DFT results

DFT-r2SCAN predicts that CaCeRhAs2 (P6_3mc) has a ρ_calc of 6.31 g/cm³, a formation energy with respect to competing phases of 66 meV/atom, an atomisation energy per atom of 4.68 eV atom⁻¹ and a Fermi-level density of states of 0.29 per eV per atom.
r²SCAN+D3 predicts that gamma-Cd(OH)2 has a ρ_calc of 4.95 g/cm³ and a formation energy with respect to competing phases of -27 meV/atom. Experiment gives it a density of 4814 kg/m³ (γ, 293 K).